DFT results

a-InGaZnO4 (low density, 5.53 g/cc), In atom (neighbours O at 2.10, 2.10, 2.19, 2.21, 2.22 and 2.35 Å; nearest metal In at 3.23 Å; 4.65 Å from the defect) at an O vacancy with one H 2.4 Å away (charge 0; as H on metal; the missing O was bonded to 2 In and 1 Zn; the metals nearest to the vacant site are In at 1.9 Å, In at 2.3 Å, Zn at 2.4 Å, In at 3.2 Å and Zn at 3.3 Å)
functional: r2SCAN
remark: not checked against measurements; a learned potential made the glass; this method's Ga and In couplings were 30 to 70% too small in two measured radicals; the isotropic part lacks core polarization; this form is never the stable one in HSE06
isotropic hyperfine parameter a for In-115: 76.4 MHz
smallest-magnitude principal value of the ¹¹⁵In hyperfine tensor: 75.3 MHz
A_mid(¹¹⁵In) (hyperfine principal value of intermediate magnitude): 75.9 MHz
principal value of A(¹¹⁵In) with the largest magnitude: 78.0 MHz

In-Ga-Zn oxide (amorphous, 3:1:1 metal atomic ratio), In atom (neighbours O at 2.06, 2.09, 2.10, 2.12 and 2.18 Å; nearest metal In at 3.19 Å; 2.17 Å from the defect) at an O vacancy with one H 2.9 Å away (charge 0; as H on metal; the missing O was bonded to 2 In, 1 Ga and 1 Zn; the metals nearest to the vacant site are Ga at 1.6 Å, In at 2.2 Å, In at 2.3 Å, Zn at 2.4 Å and Ga at 3.2 Å)
functional: LAK on r2SCAN geometries
remark: not checked against measurements; a learned potential made the glass; the structure isn't a minimum in HSE06; it may ionize in a larger cell; the isotropic part lacks core polarization; this form is never the stable one in HSE06
isotropic hyperfine parameter a for In-115: 36.4 MHz
smallest-magnitude principal value of the ¹¹⁵In hyperfine tensor: 29.3 MHz
A_mid(¹¹⁵In) (hyperfine principal value of intermediate magnitude): 31.8 MHz
principal value of A(¹¹⁵In) with the largest magnitude: 48.2 MHz